the product complex of the gas-phase ligand exchange TaCl5 + GeH4 → TaHCl4 + GeH3Cl, singlet / ωB97M-V//ωB97X-D3(BJ) (remark: not checked against measurements) / ΔH(298 K) relative to separated reactants 27.4 kJ/mol
4H-SiC, pair made of Ti replacing Si and Mg replacing Si, 4H polytype, charge 0, spin 1, on the quasi-cubic site of Si and the quasi-cubic site of Si, about C1 symmetry, nucleus: C with 3 Si at 1.83 to 1.85 Å and 1 Mg at 2.12 Å, 3.43 Å from the atom with the most spin / DD-PBE0 on HSE06 geometries (remark: the ground state is unsure) / isotropic ¹³C hyperfine coupling constant 12.5 MHz / dipolar ¹³C hyperfine coupling constant T (A∥ = a_iso + 2T) 12.1 MHz / ∫(ρ↑ − ρ↓) dV over the atom's Voronoi cell 0.253 electrons
Al2Ca (space group Fd-3m), interstitial N next to a vacancy of Al, in a hole beside the vacant site / LAK + defect scattering theory (remark: not checked against measurements; another form may be the real one; another form has nearly the same energy) / residual resistivity per atomic percent in the dilute limit 28.3 μΩ cm per at.%
amorphous In-Ga oxide (In:Ga = 1:1), O atom (neighbours Ga at 1.99 Å (which has 5 O), In at 2.15 Å (5 O), In at 2.18 Å (6 O), In at 2.45 Å (5 O); 2.8 Å from the defect) at an O vacancy (charge +2; the missing O was bonded to 3 In; nearest metals In at 2.7 Å, In at 2.7 Å, Ga at 2.8 Å, In at 2.9 Å and In at 3.2 Å) / r2SCAN with a full core hole (remark: such values missed their lab check; a learned potential made the glass) / O K-edge absorption onset shift relative to the same atom without the defect -0.07 eV / O K-edge XANES centroid shift (same atom, with defect minus without) -0.13 eV
a-Ga-Zn-O (cation ratio Ga:Zn = 1:5), O atom (bonded to 1 Ga and 2 Zn at 1.84 to 1.96 Å) (the higher in coupling of 2 such), defect-free, melt-quenched sample 4 / HSE06 on r2SCAN geometries (remark: such values missed their lab check; a learned potential made the glass) / ¹⁷O quadrupole coupling constant (C_Q) 5.72 MHz
gas-phase ion-pair formation e⁻ + nacnac → CH3NC(CH3)CHC(CH3)N⁺ (rearranged) + CH3⁻ + e⁻, parent molecule: the neutral radical of the N,N'-dimethyl-2,4-pentanediiminato ligand / CCSD(T)//ωB97X-D3(BJ) (remark: not checked against measurements) / Eth (thermochemical, 0 K) 8.44 eV
a-In-Ga-O (cation ratio In:Ga = 1:2), O atom (bonded to 2 In and 1 Ga at 1.77 to 2.11 Å), defect-free, melt-quenched sample 7 / HSE06 on r2SCAN geometries (remark: such values missed their lab check; a learned potential made the glass; the sign means little, as η is near 1) / ¹⁷O quadrupole coupling constant (C_Q) 4.45 MHz
clean (0001) surface of ruthenium, C atom (in C13H17HfO; bonded to H, 2 C and Hf, and to Ru of the surface; one of 2 alike) of reacted Hf(MeCp)2Me(OMe) (split into C13H17HfO (on Ru) and CH3 (on Ru)), adsorption density 0.63 nm⁻² / r2SCAN ΔSCF on r2SCAN+rVV10 geometries (remark: not checked against measurements; other products may be lower) / core-level C 1s binding-energy shift (relative to C bonded to H, 2 C and Hf in gaseous Hf(MeCp)2Me(OMe), a mean over 4 such atoms, after adding the adsorbate-free surface's work function) -0.24 eV / initial-state part of the C 1s shift (relative to C bonded to H, 2 C and Hf in gaseous Hf(MeCp)2Me(OMe), a mean over 4 such atoms, after adding the adsorbate-free surface's work function) 2.10 eV / final-state (screening) part of the C 1s shift (relative to C bonded to H, 2 C and Hf in gaseous Hf(MeCp)2Me(OMe), a mean over 4 such atoms, after adding the adsorbate-free surface's work function) -2.34 eV
amorphous In-Zn oxide (In:Zn = 1:5), Zn atom (bonded to 4 O; 3.56 Å from the defect) at an O vacancy with one H 2.6 Å away (charge +1; as H on metal; the missing O was bonded to 1 In and 3 Zn; the metals nearest to the vacant site are Zn at 2.4 Å, Zn at 2.6 Å, Zn at 2.7 Å, In at 2.9 Å and Zn at 3.1 Å) / r²SCAN (remark: such values missed their lab check; a learned potential made the glass; includes a lasting rearrangement of the glass) / ⁶⁷Zn quadrupolar coupling constant C_Q 14.2 MHz / ηQ 0.29
layered hexagonal AlN co-doped with 4.17 cat% Li and 8.33 cat% Hf, held flat, 0 GPa, Al42Hf4Li2N48 quasirandom supercell, single configuration / r2SCAN+rVV10 (remark: not checked against measurements) / lattice parameter a 3.338 Å / c-axis length 4.188 Å
N2H4 adsorbed on Mo(110) precovered with 2.3 acac per nm², 1.75 nm² cell, acac: acetylacetonate / rev-vdW-DF2 (remark: this method missed its lab check on clean surfaces; the layer has a lower arrangement that the search missed) / chemisorption or physisorption energy (negative if bound) -1.75 eV
a-In–Ga–Zn–O with cation ratio In:Ga:Zn = 4:1:1, In atom (bonded to 5 O; 2.66 Å from the defect) at an O vacancy (charge +2; the missing O was bonded to 4 In; nearest metals In at 2.0 Å, In at 2.6 Å, In at 2.6 Å, In at 2.7 Å and In at 3.6 Å) / HSE06 on r2SCAN geometries (remark: such values missed their lab check, which had only other elements; a learned potential made the glass; includes a lasting rearrangement of the glass) / nuclear quadrupole interaction constant C_Q(¹¹⁵In) 121 MHz
vacuum-separated ZrO2 (111) slab containing 6 cation planes and constructed from the non-centrosymmetric orthorhombic structure (space group Pca2_1), polar axis c, with 1 × (OH⁻ added on the positive face and H⁺ added on the negative face), doped with 2 N for O and 1 O vacancy per 46 Å² cell, dopants in the outermost cation layer at the polarization's positive face / one-shot HSE06 on r2SCAN+rVV10 orbitals and geometries (remark: the same calculation in r2SCAN+rVV10 missed its lab check; includes a lasting rearrangement of the host; the doped film is only metastable with the dopants in the middle) / segregation energy (mid-slab reference, negative values favourable) -0.963 eV per N
F-covered amorphous SiO2 (4.1 F atoms/nm²), etch step (*O)SiF3 + F(g) → *O• + SiF4(g) (F• breaking the last Si-O back bond, from the Si side; once the site has reacted with 1 HF), Si site with initial d(Si–F) = 1.56, 1.56, 1.57 Å and d(Si–O) = 1.60 Å, 1.45 nm² supercell / transition-state theory on HSE06-D3(BJ)//r2SCAN+rVV10 (remark: this method missed its lab check on barriers; one patch of a glass that a learned potential made; one site of one small amorphous model; semilocal DFT tends to lower or remove radicals' barriers; the surface is metastable, as it has a lower form) / common logarithm of the reaction frequency per free site in s⁻¹ at 25 °C, gas supplied at 1 Torr 4.3 / common logarithm of the reaction frequency per free site in s⁻¹ at 250 °C, gas supplied at 1 Torr 4.2 / common logarithm of the reaction frequency per free site in s⁻¹ at 600 °C, gas supplied at 1 Torr 4.2
B1 SrO with 2 substitutional Ba on the Sr sublattice per 16-formula-unit supercell, one quasi-random cell, stress-free, space group Fmmm, pseudocubic axes a ≤ b ≤ c / LDA (remark: the same calculation in r2SCAN+rVV10 missed its lab check) / ω_soft (E ∥ a) 178 cm^-1 / frequency of the b-polarised soft phonon 178 cm^-1 / soft-mode frequency along the c axis 174 cm^-1 / soft-mode fraction of the ionic dielectric constant along a 0.28 / ratio of the soft-mode dielectric strength to the ionic permittivity along b 0.28 / proportion of the ionic dielectric response along c arising from the soft phonon 0.62
pristine (001) facet of m-HfO2, Ru atom (bonded to 4 O, and to O of the surface) of intact adsorbed RuO4, adsorption density 0.95 nm⁻² / r2SCAN+rVV10 (remark: the surface is metastable, as it has a lower form; a bond of the surface opens) / min. Ru-O bond distance 1.64 Å / max. Ru-O bond distance 1.94 Å / Ru–O bond length to the surface 1.92 Å / perpendicular height above the outermost heavy atom of the adsorbate-free substrate 1.0 Å